DFT results

gas-phase dissociative ionization e⁻ + Nb(NtBu)Br2 → Nb(NtBu)Br + Br⁺ + 2 e⁻; PBE0-D3(BJ)//ωB97X-D3(BJ) (remark: not checked against measurements); 0 K thermochemical threshold energy: 16.02 eV
amorphous SiO2 with 4.1 OH per nm², reaction O-H* + Si(NCO)4 → O-Si(NCO)3* + HNCO, 1.45 nm² cell; HSE06-D3(BJ)//r2SCAN+rVV10 (remark: not checked against measurements; one patch of a glass that a learned potential made; the slab has a lower form); final-state energy with products adsorbed, relative to reactants at infinite separation: -1.05 eV; reaction energy between isolated reactants and isolated products: -0.48 eV; ΔE_des (gaseous product): 0.58 eV
Ru interstitial in a-MgSiO3, charge +1, Fermi level at mid-gap, mean over cells' lowest sites; r2SCAN meta-GGA (remark: not checked against measurements; a learned potential made the glass; the glass settled further in some cells); dissolution energy relative to bulk Ru: 3.56 eV; E_sol vs. isolated Ru atom: -2.71 eV
N_O defect in melt-quenched amorphous InGaZnO4 (quench rate: 3 K/ps); HSE06 hybrid DFT (remark: a learned potential made the glass; not checked against measurements, and a related check on crystals missed; a single hole may be bound too weakly); standard deviation over sites of the effective correlation energy U: 0.49 eV
a single Cu adatom on Rh(111) with a quarter monolayer of N; DFT (PBEsol) (remark: the added element's arrangement is assumed); closest Rh separation at the diffusion saddle point (lowest-barrier hop): 2.40 angstrom; adatom z coordinate at the saddle point of the easiest hop, with the clean surface's topmost atom at z = 0: 0.91 angstrom; q_Bader(TS), lowest-barrier hop: 0.31 e; magnitude of the Hirshfeld atomic spin population N↑ − N↓ of the adatom at the easiest hop's saddle point: 0.00 μB
Si(100)-(2×1), with one I on each dimer atom, etch step (*Si)2(*SiI)SiI + I(g) → (*Si)2SiI2 + *SiI• (I• breaking the Si-Si dimer bond), 1.18 nm² cell; r2SCAN+rVV10 (remark: not checked against measurements; a ligand bridges two atoms, which the equation doesn't show; includes the strain of a crowded layer; its electronic state is in doubt; without the halogen atom's spin-orbit coupling); energy change from the separated reactants to the product: 0.98 eV
P42/nmc tetragonal HfO2 containing 9.38% scandium and 9.38% phosphorus on the metal sites, stress-free, one quasi-random Hf26Sc3P3O64 cell; r2SCAN+rVV10 (remark: the tetragonal cell is distorted, and is tetragonal only on average); average Bader charge of Sc: 2.14 e; average Bader charge of Hf: 2.73 e; average Bader charge of P: 3.87 e; average Bader charge of O: -1.39 e
amorphous Si3N4 with 4.3 NH2 and 4.3 NH per nm², reaction N-H* + MoO2Cl2 → N-MoO2Cl* + HCl at a full inhibitor layer of benzotriazole (bound by benzotriazole + NH2* → C6H4N3* + NH3; 3.4 per nm²), 1.16 nm² cell; r2SCAN+rVV10 (remark: not checked against measurements; its edge-sharing tetrahedra may be unusually reactive; one patch of a glass that a learned potential made; other bonds change too; the slab has a lower form); reaction energy between isolated reactants and isolated products: 0.46 eV
the reaction SiO* → O* + Si* on Al/Sc-terminated Al3Sc(111); harmonic transition-state theory on r2SCAN+rVV10//rev-vdW-DF2 (remark: the same calculation in rev-vdW-DF2 missed its lab check on barriers); log10(kf/s⁻¹) at 200 °C: 10.7; log10(kf/s⁻¹) at 300 °C: 11.0; log10(kf/s⁻¹) at 400 °C: 11.2; log10 of the site-normalized backward rate constant in s⁻¹ at unit coverages, 300 °C: -1.7; log10 of the probability of reaction per surface impingement from the gas at 300 °C: 0.0
the gas-phase ion-pair formation e⁻ + PtOCl → PtCl⁺ + O⁻ + e⁻; r2SCAN-D4//ωB97X-D3(BJ) (remark: not checked against measurements; a ground state's spin is unsure); 0 K thermochemical threshold energy: 12.61 eV
pristine (101) face of TiO2 in the anatase structure, ordered monolayer of the phosphonic acid C2H7O3P (R-PO(OH)2 → RPO3H* + H*, R = ethyl, H* on a surface anion), 3.45 molecules per nm², 2 per cell; rev-vdW-DF2 (remark: this kind of calculation missed its lab check); SAM thickness (uncoated surface's top atom to molecules' top atom, H atoms excluded): 4.2 angstrom
carbon (space group Fd-3m), O–O complex (O_C–O_C), in its lowest form at each charge; r2SCAN meta-GGA; lowest principal elastic dipole moment at charge +1 and EF = Ev (positive sign: defect expands the lattice): -4.9 eV; middle of the three eigenvalues of the elastic dipole P, charge state q = +1, Fermi level pinned at the VBM, P > 0 for expansion: 17.3 eV; maximum eigenvalue of the elastic dipole tensor Pij for q = +1 and EF = E_VBM (positive = expansive): 25.3 eV
Pca2₁ ZrO2 with 12.5% Nb on cation sites and 6.25% N on anion sites, stress-free, one quasi-random Zr28Nb4O60N4 cell, lowest unconstrained path found for polarization reversal in 32 formula units; r2SCAN meta-GGA (remark: not checked against measurements); polarisation switching barrier: 33.7 meV per formula unit
single Cu atom on suspended pristine single-layer 1H-WSe2, 2% biaxial tension applied, where it lands, in a periodic sheet of 81 atoms; HSE06+rVV10 on r2SCAN+rVV10 geometries; HOMO energy relative to the vacuum level on the atom's side: -4.04 eV; ε_LUMO relative to E_vac on the atom's side: -3.73 eV
HfZrO4 (space group P-1), Au on Zr's site, an ordered alloy; HSE06 hybrid DFT; highest stable charge q: 1 e; lowest thermodynamically stable charge state: -3 e
YMgAg (space group P-62m), r2SCAN structure; r2SCAN + Boltzmann transport with a constant mean free path (remark: this method missed its lab check; so anisotropic that a polycrystal's value can lie far from the mean); initial slope dρ_H/dB of the ordinary Hall resistivity for B ∥ a at 295 K (negative if electron-like): 1.47 ×10⁻¹⁰ m³/C; ordinary weak-field Hall coefficient at 295 K with the field along the c axis (negative for electron-like carriers): 5.60 ×10⁻¹⁰ m³/C; directional mean of the ordinary Hall coefficient for ωcτ ≪ 1 at 295 K (RH < 0 for electrons): 2.85 ×10⁻¹⁰ m³/C